r2SCAN+D3(BJ) predicts that a two-dimensional crystal of ordered Hf0.5Ti0.5Se2 (space group No. 12) (N = 3 layers) has a conduction band minimum below the vacuum level of 5.46 eV. DFT-PBE gives a sheet of 3R-WS2 (space group R3m) (5 layers) (remark: doubtful) a conduction band minimum below the vacuum level of 3.89 eV. DFT-PBEsol gives a neutral vacant selenium site (site 3 of 3) in a sheet of Ga6Se5Te (supercell of 36 atoms) (remark: doubtful) a conduction band minimum below the vacuum level of 4.53 eV. DFT (LDA) gives a two-dimensional crystal of S6Sn2Zr (space group No. 12) (1-layer) a conduction band minimum below the vacuum level of 5.92 eV. DFT-r2SCAN gives the (100) ordered Al0.2Sc0.8N surface (space group No. 87) (film thickness 10.4 Å) a conduction band minimum below the vacuum level of 2.87 eV. DFT-r2SCAN predicts that the (11-20) B2NP surface (space group No. 156) (film thickness 8.6 Å) has a conduction band minimum below the vacuum level of 3.75 eV. DFT-PBEsol predicts that the (11-20) surface of CdHgSTe (space group R3m) (8.7 Å film) has a conduction band minimum below the vacuum level of 4.46 eV. PBE0@PBE gives the (11-20) AlGaO3 surface (space group No. 148) (film thickness 9.9 Å) a conduction band minimum below the vacuum level of 4.14 eV. PW91 predicts that the (100) HfO6Sr2Zr surface (space group No. 87) (film thickness 5.7 Å) has a conduction band minimum below the vacuum level of 0.92 eV. WC predicts that As substituting for O in a sheet of MgTiO3 (1 in 18) (remark: doubtful) has a conduction band minimum below the vacuum level of 3.18 eV. DFT-PBE gives the (11-20) C2HfSi surface (space group No. 156) (film thickness 8.3 Å) a conduction band minimum below the vacuum level of 2.90 eV. DFT (LDA) predicts that a sheet of MoSeTe (space group Pm) (1 layer) has a conduction band minimum below the vacuum level of 3.92 eV. DFT-r2SCAN predicts that the (11-20) surface of B2PSb (space group P3m1) (6.9 Å film) has a conduction band minimum below the vacuum level of 4.27 eV. DFT-HSE06 predicts that the (11-20) surface of wurtzite InSb (space group P63mc) (11.7 Å film) has a conduction band minimum below the vacuum level of 3.85 eV. Measurements on InSb (phase not stated) find an electron affinity of 4.59 eV (77 K). HSE06@PBE predicts that the (10-10) Mg2S3Se3SnZn3 surface (space group No. 157) (film thickness 12.1 Å) has a conduction band minimum below the vacuum level of 3.25 eV. DFT-PBEsol predicts that the (11-20) wurtzite cadmium telluride surface (film thickness 4.6 Å) has a conduction band minimum below the vacuum level of 3.27 eV. In the lab, CdTe (F-43m) shows an electron affinity of 4.28 eV (p-type).